{"formula": "orthorhombic SrAuTeF", "sg": "Cmme", "xc": "r²SCAN+rVV10", "density [g/cm³]": 7.72, "energy above competing phases [meV/atom]": 48, "cohesive energy [eV/atom]": 4.37}